| Formula | System | Theory | Remark | Result |
|---|---|---|---|---|
| In₂O₃ (amorphous) | In atom (bonded to 5 O; to 6 O without the defect; 2.34 Å from the defect) at an O vacancy (charge +2; the missing O was bonded to 4 In; nearest metals In at 2.3 Å, In at 2.5 Å, In at 2.5 Å, In at 2.7 Å and In at 3.7 Å) | r2SCAN meta-GGA | such values missed their lab check, which had only other elements; a learned potential made the glass | ¹¹⁵In NQCC (C_Q) -149 MHz; EFG asymmetry parameter η 0.35 |
| gas-phase protolysis Ti(CH3)2Cp2 + N2H4 → Ti(NH2NH)(CH3)Cp2 + CH4 | - | transition-state theory with Eckart tunneling on r2SCAN-D4//ωB97X-D3(BJ) | the same calculation in ωB97M-V missed its lab check on rates | log10 k at 100 °C (high-pressure limit, k in cm³ molecule⁻¹ s⁻¹) -26.4; log10 k at 200 °C (high-pressure limit, k in cm³ molecule⁻¹ s⁻¹) -24.1; log10 k at 300 °C (high-pressure limit, k in cm³ molecule⁻¹ s⁻¹) -22.5; log10 k at 400 °C (high-pressure limit, k in cm³ molecule⁻¹ s⁻¹) -21.4 |